First-principles data

With r2SCAN+rVV10, we obtain for a short-circuited WSi2(001)/Hf0.5Zr0.5O2(001)/WSi2(001) capacitor with a ferroelectric Pca2_1 film and Si-terminated electrodes (8 cation planes thick, ordered alloy, tetragonal WSi2 strained to fit the film, abrupt single-domain model, polarization counted from cubic fluorite, planes counted from the interface that the polarization points away from) (remark: not checked against measurements) an out-of-plane polar cation-anion offset in cation plane 2 of 0.31 Å, an out-of-plane polar cation-anion offset in cation plane 3 of 0.33 Å, an out-of-plane polar cation-anion offset in cation plane 4 of 0.33 Å, an out-of-plane polar cation-anion offset in cation plane 5 of 0.33 Å, an out-of-plane polar cation-anion offset in cation plane 6 of 0.34 Å and an out-of-plane polar cation-anion offset in cation plane 7 of 0.35 Å.

Calculations on a shorted capacitor of polar (Pca21) Hf0.5Zr0.5O2 (001) on W(110) and under Mo(110) (8 cation planes thick, ordered alloy, bcc W and bcc Mo strained to fit the film, abrupt single-domain model, polarization counted from cubic fluorite, polarized toward the top interface, planes counted from the interface that the polarization points away from) with r2SCAN+rVV10 (remark: not checked against measurements) yield an out-of-plane polar cation-anion offset in cation plane 2 of 0.27 Å, an out-of-plane polar cation-anion offset in cation plane 3 of 0.29 Å, an out-of-plane polar cation-anion offset in cation plane 4 of 0.29 Å, an out-of-plane polar cation-anion offset in cation plane 5 of 0.29 Å, an out-of-plane polar cation-anion offset in cation plane 6 of 0.29 Å and an out-of-plane polar cation-anion offset in cation plane 7 of 0.29 Å.